Calculations on the ZrTi$_3$VN$_5$(110) surface (space group I4mm) (6.5 Å thick layer) with HSE03 (remark: doubtful: this k-mesh is coarse for a metal) yield an E$_{vac}$ − E$_F$ of 2.75 eV. With PBEsol, we obtain for a film with its surfaces parallel to the (110) planes of CoFe (approximately 10 Å thick, with Pt on the outermost Fe sites) an E$_{vac}$ − E$_F$ of 5.50 eV. With WC, we obtain for SrMgSe2 (space group P4/mmm) (remark: doubtful: it includes the strain energy of another functional's geometry) an excess enthalpy over a mechanical mixture of Fm$\bar{3}$m MgSe and Fm$\bar{3}$m SrSe of 144.6 meV/atom. Calculations on a neutral Hf interstitial in HfO2 (space group P42/nmc) (24-atom cell, O-rich) with MACE-MPA-0 (machine-learned potential) yield a formation energy E$_f$ of 17.29 eV. Measurements on SnS2 (P-3m1) find an electron affinity of 4.2 eV. Calculations on the (110) facet of tin disulfide (SnS$_2$) (space group I$\bar{4}$2d) (7.8 Å thick layer) with MS2 yield an electron affinity χ of 4.68 eV. With PBE, we obtain for an isolated sheet of Ta$_2$PdSe$_6$ (space group C2/m) (2-layer slab) an E$_{vac}$ − E$_F$ of 5.10 eV. With PBEsol, we obtain for Al incorporated on the C sublattice in FeCSe$_3$ (space group R$\bar{3}$c) (1-in-6 replacement) an average DOS within approximately ±0.4 eV of the Fermi level of 0.589 states/eV per atom, a DOS spin polarization near E$_F$ of -0.25 %, a total spin moment m$_s$ of the cell of 8.576 μB and a largest atomic spin magnetic moment of 2.214 μB. With MACE-MPA-0 (machine-learned potential), we obtain for the In$_3$NAs$_2$(11$\bar{2}$0) surface (space group P3m1) (8.0 Å thick layer) a surface formation energy of 0.26 J/m². With PBE+D3(BJ), we obtain for ordered AlS$_{0.5}$Se$_{0.5}$ (space group P$\bar{6}$m2) a crystal density of 2.981 g/cc, a ⟨d$_{NN}$⟩ of 2.384 Å, a length of lattice vector a of 3.640 Å, a c of 16.02 Å and a mean separation ⟨d⟩ between sulfur and its 3 closest neighbors of 2.340 Å. Calculations on Te incorporated on the As sublattice in V$_3$As$_2$Se$_3$ (space group P$\bar{6}$2m) (1-in-6 replacement) with PBEsol (remark: not the ground state) yield an average DOS within approximately ±0.4 eV of the Fermi level of 0.747 states/eV per atom, a DOS spin polarization near E$_F$ of 41.20 %, a total spin moment m$_s$ of the cell of 10.55 μB and a largest atomic spin magnetic moment of 1.132 μB. With PBEsol, we obtain for Nb$_3$V$_3$Ga$_2$ (space group R32) (remark: doubtful: it includes the strain energy of another functional's geometry) a heat of formation of -0.16 eV per atom. With optB88-vdW, we obtain for the (001) surface of Ta2NbGe6 (space group C222) (20.3 Å film) an average DOS within approximately ±0.2 eV of the Fermi level of 0.566 states/eV per atom.